Simulation summary

orthorhombic ScPb2TaO6 [Amm2]
functional: r²SCAN
lattice constant a: 8.122 Å
lattice constant b: 5.807 Å
lattice constant c: 5.887 Å
density: 8.807 g/cm³
mean distance to the nearest neighbour: 2.044 Å

tetragonal BaAgSn [P4/nmm]
functional: r²SCAN
lattice constant a: 4.955 Å
lattice constant c: 7.760 Å
density: 6.342 g/cm³
mean distance to the nearest neighbour: 3.088 Å

trigonal CaMgVI6 [P312], -1% (0001) biaxial strain
functional: HSE06+D3
lattice constant a: 7.281 Å
lattice constant c: 7.147 Å
density: 4.436 g/cm³
mean distance to the nearest neighbour: 2.901 Å
shortest distance from Mg to its first shell of neighbours: 2.919 Å
longest distance from Mg to its first shell of neighbours: 2.919 Å

monoclinic Ag2HgGeSSe3 [Cm], +0.5% (001) biaxial strain
functional: r²SCAN
lattice constant a: 8.283 Å
lattice constant b: 8.342 Å
lattice constant c: 7.214 Å
density: 6.134 g/cm³
mean distance to the nearest neighbour: 2.412 Å
shortest distance from Ag to its first shell of neighbours: 2.494 Å